DFT results

compound	case	functional	remark	¹⁷O quadrupole coupling C_Q (eQV_zz/h) [MHz]
InGaZnO$_{4}$ quenched into the amorphous state at 270 K ps⁻¹	O atom (bonded to 2 In and 1 Ga; 2.73 Å from the defect) at an O vacancy holding two H (charge 0; as two H on metals; the missing O was bonded to 2 In and 2 Ga; nearest metals Ga at 1.8 Å, In at 2.1 Å, Ga at 2.4 Å, In at 2.5 Å and In at 3.6 Å)	LAK on r2SCAN geometries	such values missed their lab check; a learned potential made the glass	4.36